Computed values

[HSE06] N_O with added F near the a-HfO2/a-In2O3 interface, z = 5.5 Å into amorphous In2O3, with z = 0 at interface 1 (remark: one site in one model; one charge is only metastable; the glass itself may hold the carrier; includes a wider rearrangement of the stack; an unsure charge correction; this method missed its lab check): transition level above valence band of amorphous In2O3 (+4/+3) = 3.03 eV